{"formula": "ScCu2Si2", "sg": "I4/mmm", "case": "r2SCAN structure", "xc": "PBEsol + Boltzmann transport with a constant mean free path", "remark": "not checked against measurements", "Δρ⊥/ρ0 (orbital, averaged over three axes, Bλ = 100 T·nm) [%]": 0.61, "Δρ⊥/ρ0 (orbital, averaged over three axes, Bλ = 1000 T·nm) [%]": 21, "relative resistivity change from orbital motion in a longitudinal magnetic field, averaged over three axes at Bℓ = 100 T nm [%]": 0.28, "relative resistivity change from orbital motion in a longitudinal magnetic field, averaged over three axes at Bℓ = 1000 T nm [%]": 9.8}
{"formula": "gaseous ZnCpEt", "case": "name: (cyclopentadienyl)(ethyl)zinc", "xc": "PBE0-D3(BJ)//ωB97X-D3(BJ)", "remark": "not checked against measurements; the ion is at best metastable", "EA_ad (rearranged anion structure) [eV]": -0.11, "E(neutral) − E(anion) at the rearranged anion geometry [eV]": 0.89}
{"formula": "gas-phase reaction Al(CH3CH(CH2)CH3)2(EtCp) → Al(CH3CH(CH2)CH3)(EtCp)(CH3) + CH3CHCH2", "xc": "PBE0-D3(BJ)", "remark": "a bond opens before this saddle, over an unknown barrier", "magnitude of the imaginary frequency at the transition state [1/cm]": 446, "d(C–C) at the saddle point for the bond being cleaved [Å]": 2.153, "d(Al–C) at the transition state for the bond being cleaved [Å]": 2.033, "d(Al–C) at the transition state for the incipient bond [Å]": 2.161}
{"formula": "EtI adsorbed on W(110), with half a layer of O in threefold hollows (2×1)", "case": "intact molecule, surface coverage 0.88 nm^-2", "xc": "r2SCAN+rVV10", "shortest adsorbate–surface I–W distance [Å]": 2.91, "largest-magnitude change in I-C bond length on adsorption (signed) [Å]": 0.067, "largest Δr(C–C) upon adsorption [Å]": -0.009, "largest-magnitude change in C-H bond length on adsorption (signed) [Å]": 0.005}
{"formula": "AgAuZn2", "sg": "Fm-3m", "xc": "DFT-PBEsol", "remark": "not checked against measurements", "ballistic-limit conductance per cross-sectional area, current crossing the (001) plane [×10¹⁵ S/m²]": 0.900, "ballistic-limit conductance per cross-sectional area, current crossing the (110) plane [×10¹⁵ S/m²]": 0.879, "ballistic-limit conductance per cross-sectional area, current crossing the (111) plane [×10¹⁵ S/m²]": 0.910, "ballistic conductance per area, mean over all planes [×10¹⁵ S/m²]": 0.894}
{"formula": "an O vacancy with added F near the interface of amorphous HfO2 on amorphous InGaZn4O7", "case": "6.7 Å into the amorphous InGaZn4O7 from interface 1", "xc": "DFT-HSE06", "remark": "one site in one model; a lower structure may be missing; not checked against measurements", "reaction energy for defect passivation using F2 molecules as source or sink of atoms, Fermi level at the middle of the amorphous InGaZn4O7 band gap (exothermic negative) [eV]": -2.27, "energy of reaction for passivation from HF with 1/2 H2 given off, Fermi energy at midgap of amorphous InGaZn4O7 (negative = exothermic) [eV]": 0.64}
{"formula": "an isolated pair of neutral Cl and W atoms", "case": "lowest electronic state found, spin-unrestricted", "xc": "scalar-relativistic CCSD(T)", "remark": "unlike r2SCAN's", "difference between the numbers of majority- and minority-spin electrons at 1.8 Å": 3}
{"formula": "rutile-type SnO2(110) slab with 0.8 HCl per nm² adsorbed on its originally bare surface", "case": "1.29 nm² supercell", "xc": "rev-vdW-DF2//r2SCAN+rVV10", "remark": "sensitive to the slab's thickness", "modification-induced vacuum level shift, measured against the potential deep inside the slab [eV]": 0.00}
{"formula": "orthorhombic disilicon dinitride oxide", "sg": "Cmc21", "case": "C substitutional on N next to the H interstitial (C_N–H_i), charge 0, atom: N with 3 Si at 1.73 to 1.74 Å, 2.7 Å from the defect", "xc": "DFT-r2SCAN", "ground-state q_Bader(N) [e]": -2.31, "Bader charge difference Δq of N (defective minus pristine crystal) [e]": 0.00}
{"formula": "a-In-Ga-O (cation ratio In:Ga = 3:1)", "case": "In atom (bonded to 6 O at 2.06 to 2.45 Å), quenched, defect-free, sample ID 2", "xc": "HSE06 on r2SCAN geometries", "remark": "such values missed their lab check, which had only other elements; a learned potential made the glass", "indium-115 quadrupolar coupling C_Q [MHz]": -213}
{"formula": "F-for-O substitution in amorphous In-Ga oxide with 1 In to every 1 Ga", "case": "O site, original bond lengths 1.83 Å (Ga), 2.09 Å (In), 2.10 Å (In), Fermi energy at the CBM, relative to ½F2 and ½O2", "xc": "DFT-r2SCAN", "remark": "a learned potential made the glass; not checked against measurements; one site in one model", "E_form, charge state +1 [eV]": -0.77}
{"formula": "ionizing electron–Al(NCO)3 collision producing Al(NCO)2 + NCO⁺ + 2e in the gas phase", "xc": "B2GP-PLYP-D3(BJ)//ωB97X-D3(BJ)", "remark": "not checked against measurements", "thermochemical threshold Eth(0 K) [eV]": 17.12}
{"formula": "polar orthorhombic (Pca21) Hf0.5Zr0.5O2 with Si on 6.25% of the cation sites", "case": "on a (111) polar-phase template at 0% epitaxial strain, in its own energetically favored orientation, one Hf15Zr15Si2O64 quasirandom configuration", "xc": "r2SCAN+rVV10", "unit-cell volume per cation site [Å^3]": 33.43, "σin-plane, mean (+ tensile, − compressive) [GPa]": -0.7}
{"formula": "amorphous InGaZnO_x (In/Ga/Zn molar ratio 1/3/2)", "case": "In atom (bonded to 6 O; 3.85 Å from the defect) at an O vacancy holding two H (charge 0; as two H on metals; the missing O was bonded to 1 Ga and 3 Zn; nearest metals Ga at 1.8 Å, Zn at 2.0 Å, Zn at 2.2 Å, Zn at 2.2 Å and Ga at 3.0 Å)", "xc": "HSE06 on r2SCAN geometries", "remark": "such values missed their lab check, which had only other elements; a learned potential made the glass; the sign means little, as η is near 1", "indium-115 quadrupolar coupling C_Q [MHz]": -298}
{"formula": "orthorhombic nickel monosilicide", "sg": "Pnma", "case": "Na substitutional on Si (NaSi)", "xc": "DFT-r2SCAN", "remark": "not checked against measurements", "defect formation energy of dissolved Na, chemical potentials fixed by bulk Na and bulk Si [eV]": 1.99}
{"formula": "a-In-Zn-O (cation ratio In:Zn = 2:1)", "case": "O atom (bonded to 2 In and 1 Zn; 3.22 Å from the defect) at an O vacancy (charge +2; the missing O was bonded to 3 In and 1 Zn; nearest metals Zn at 1.9 Å, In at 2.1 Å, In at 2.4 Å, In at 2.9 Å and In at 3.3 Å)", "xc": "LAK on r2SCAN geometries", "remark": "such values missed their lab check; a learned potential made the glass; includes a lasting rearrangement of the glass", "nuclear quadrupole coupling constant C_Q of ¹⁷O [MHz]": 1.61}